ZnGaInO₄ [P2/m], Tc-on-Ga substitution, Ga and Zn ordered in rows, charge 0, spin 2, about Cs symmetry, nucleus: In with 6 O at 2.15 to 2.29 Å, 3.77 Å from the atom with the most spin by DD-PBE0 on HSE06 geometries → NQCC of ¹¹⁵In 224 MHz, Voronoi atomic spin population ρ 0.003 electrons
bixbyite In$_{2}$O$_{3}$, $\mathrm{Ti_{In}}$–$\mathrm{N_{O}}$, charge +1, spin 1/2, on the In site with 6 O at a mean 2.19 Å, about C1 symmetry, nucleus: In with 6 O at 2.11 to 2.27 Å, 4.18 Å from the atom with the most spin by DD-PBE0 on HSE06 geometries (remark: this charge is never the stable one) → NQCC of ¹¹⁵In 139 MHz, Voronoi atomic spin population ρ 0.000 electrons
C [Fd-3m], $\mathrm{In_{C}}$, charge +1, spin 1, about C3v symmetry, nucleus: In with 12 C at 1.88 to 2.59 Å, part of the defect, 1.93 Å from the atom with the most spin by DD-PBE0 on HSE06 geometries → NQCC of ¹¹⁵In -733 MHz, Voronoi atomic spin population ρ 0.147 electrons
monoclinic HfO$_{2}$, $\mathrm{Si_{Hf}}$–$\mathrm{In_{Hf}}$, charge 0, spin 1/2, about C1 symmetry, nucleus: In with 6 O at 2.09 to 2.32 Å, part of the defect, 2.95 Å from the atom with the most spin by DD-PBE0 on HSE06 geometries (remark: a lower, rearranged state exists) → NQCC of ¹¹⁵In 276 MHz, Voronoi atomic spin population ρ 0.002 electrons